Computed values

When the (101) face of LiZr2N3 (Immm, No. 71) is calculated with r2SCAN, the surface energy per unit area is 1.45 J m⁻².
We ran r2SCAN on the (010) surface of VCoNi2 (Cmcm) and found that its surface energy per unit area is 2.53 J m⁻².
We ran r2SCAN+rVV10 on the (100) face of Mg2PdTe2 (I-42d, No. 122) and found that its surface energy per unit area is 0.61 J m⁻².
When the (011) surface of Ba2SnSe3F2 (Pnma) is calculated with r2SCAN+rVV10, the surface energy per unit area is 0.45 J m⁻².
When the (001) face of MnFeCo2 (P4/mmm, No. 123) is calculated with r2SCAN, the surface energy per unit area is 2.35 J m⁻².
We ran r2SCAN on the (101) face of BaCaSc2O5 (P4/mmm, No. 123) and found that its surface energy per unit area is 0.99 J m⁻².
When the (101) surface of LaNb3O9 (P212121) is calculated with r2SCAN, the surface energy per unit area is 1.01 J m⁻².
We ran r2SCAN on the (102) surface of Pb3Cd2S3F4 (C2) and found that its surface energy per unit area is 0.36 J m⁻².
We ran r2SCAN+rVV10 on the (100) surface of MgZnSe2 (Pmn21) and found that its surface energy per unit area is 0.58 J m⁻².
We ran r2SCAN on the (311) surface of CaTa2O6 (Pbcn) and found that its surface energy per unit area is 1.08 J m⁻².
We ran r2SCAN on the (311) face of Na2Ba2YB3N6 (Fmmm, No. 69) (remark: may be polar) and found that its surface energy per unit area is 1.19 J m⁻².
We ran r2SCAN on the (331) surface of Ba2Pa2O7 (Fd-3m) (remark: may be polar) and found that its surface energy per unit area is 1.11 J m⁻².
When the (10-13) surface of ZnMoN2 (P63mc) is calculated with r2SCAN (remark: may be polar), the surface energy per unit area is 2.13 J m⁻².
We ran r2SCAN on the (100) face of Ga4Al2O9 (C2/m, No. 12) and found that its surface energy per unit area is 0.62 J m⁻².
When the (10-11) surface of Ta2Co3Si (P63/mmc) is calculated with r2SCAN, the surface energy per unit area is 2.86 J m⁻².
We ran r2SCAN on the (111) face of Pt3In3Sn4 (Im-3m, No. 229) and found that its surface energy per unit area is 0.50 J m⁻².
When the (023) face of VMo2N5 (Cmcm, No. 63) is calculated with r2SCAN+rVV10, the surface energy per unit area is 0.83 J m⁻².
We ran PBEsol on the (311) face of Nb3Ni2Si (Fd-3m, No. 227) (no spin) and found that its surface energy per unit area is 2.73 J m⁻².
We ran r2SCAN+rVV10 on the (110) face of Cs6Pb5GaBr18 (P-1, No. 2) and found that its surface energy per unit area is 0.23 J m⁻².
When the (103) face of LiSn2Te3 (Immm, No. 71) is calculated with r2SCAN+rVV10, the surface energy per unit area is 0.33 J m⁻².
When the (01-11) surface of NiPt3Sn4 (P-3m1) (no spin) is calculated with PBEsol, the surface energy per unit area is 1.34 J m⁻².
We ran r2SCAN on the (010) surface of Al2Se3 (Cc) and found that its surface energy per unit area is 0.42 J m⁻².
When the (001) face of Ni10CuZn7TlTe2 (I4mm, No. 107) (no spin) is calculated with r2SCAN, the surface energy per unit area is 0.23 J m⁻².
When the (01-12) face of Zr5Ta4C5N4 (R-3m, No. 166) is calculated with r2SCAN, the surface energy per unit area is 2.33 J m⁻².
We ran r2SCAN+rVV10 on the (051) face of Ge2ON2 (Imm2, No. 44) (remark: may be polar) and found that its surface energy per unit area is 1.91 J m⁻².
We ran r2SCAN on the (3-2-12) face of Y3Pd4 (R-3, No. 148) and found that its surface energy per unit area is 1.26 J m⁻².
When the (011) face of ErRh3Si2 (Imma, No. 74) is calculated with r2SCAN, the surface energy per unit area is 2.10 J m⁻².
When the (010) face of fergusonite YNbO4 is calculated with LDA, the surface energy per unit area is 0.92 J m⁻².
When the (101) face of ZrAl2Si (I4/mmm, No. 139) is calculated with r2SCAN, the surface energy per unit area is 1.38 J m⁻².
We ran r2SCAN on the (100) face of GdLu3O6 (Ia-3, No. 206) and found that its surface energy per unit area is 2.47 J m⁻².
When the (11-21) face of BaCu4Si (P-6m2, No. 187) is calculated with r2SCAN, the surface energy per unit area is 0.72 J m⁻².
We ran r2SCAN on the (211) face of Mo2RuB2 (P4/mbm, No. 127) and found that its surface energy per unit area is 2.65 J m⁻².